First-principles data

At the PET-MAD-S 1.6 (machine-learned potential) level, Zn₆S₂Te₃Se in Cm, monoclinic shows a GH of 27.70 GPa, an E_VRH of 71.36 GPa, a Poisson's ratio (Hill) of 0.288, a speed of sound (longitudinal, polycrystalline) of 4.235 km/s, a transverse wave speed cT in a polycrystalline solid of 2.310 km/s and a Debye temperature ΘD from the average sound velocity of 264.2 K.